Computed values

crystal	symmetry	method	result
natrotantite (Na₂Ta₄O₁₁)	-	r²SCAN	mean Bader basin volume (Na) 9.2 Å³; mean Bader basin volume (Ta) 8.8 Å³; mean Bader basin volume (O) 13.7 Å³
Ba₂CuOsO₆	I4/mmm	r2SCAN+U	mean Bader basin volume (Ba) 21.1 Å³; mean Bader basin volume (Cu) 9.1 Å³; mean Bader basin volume (Os) 9.8 Å³; mean Bader basin volume (O) 12.0 Å³
cubic perovskite AgZnF₃	-	r²SCAN	mean Bader basin volume (Ag) 19.1 Å³; mean Bader basin volume (Zn) 7.9 Å³; mean Bader basin volume (F) 12.1 Å³
SrIn₂P₂	P6₃/mmc	r2SCAN+rVV10	mean Bader basin volume (Sr) 18.8 Å³; mean Bader basin volume (In) 25.1 Å³; mean Bader basin volume (P) 30.6 Å³
W₂Ir₅Pt	Amm2	r²SCAN	mean Bader basin volume (W) 12.1 Å³; mean Bader basin volume (Ir) 15.4 Å³; mean Bader basin volume (Pt) 15.5 Å³
ErHP4O12	P21/c	r²SCAN	mean Bader basin volume (Er) 12.7 Å³; mean Bader basin volume (H) 1.4 Å³; mean Bader basin volume (P) 2.9 Å³; mean Bader basin volume (O) 16.7 Å³
Sr2IrPdN	P4/mmm	r²SCAN	mean Bader basin volume (Sr) 18.4 Å³; mean Bader basin volume (Ir) 26.8 Å³; mean Bader basin volume (Pd) 32.9 Å³; mean Bader basin volume (N) 12.2 Å³
UTc₂Cu	P4/mmm	r²SCAN	mean Bader basin volume (U) 17.3 Å³; mean Bader basin volume (Tc) 15.9 Å³; mean Bader basin volume (Cu) 12.6 Å³
Rh₅Sn₃	Pbam	r²SCAN	mean Bader basin volume (Rh) 16.6 Å³; mean Bader basin volume (Sn) 14.9 Å³
Zr₅Al₃	I4/mcm	r²SCAN	mean Bader basin volume (Zr) 18.7 Å³; mean Bader basin volume (Al) 24.1 Å³
SrPdAuGe₂	I4̄m2	r²SCAN	mean Bader basin volume (Sr) 18.4 Å³; mean Bader basin volume (Pd) 21.0 Å³; mean Bader basin volume (Au) 23.9 Å³; mean Bader basin volume (Ge) 19.8 Å³
TlCuNpSe₃	Cmcm	r2SCAN+rVV10	mean Bader basin volume (Tl) 29.4 Å³; mean Bader basin volume (Cu) 14.1 Å³; mean Bader basin volume (Np) 19.8 Å³; mean Bader basin volume (Se) 30.2 Å³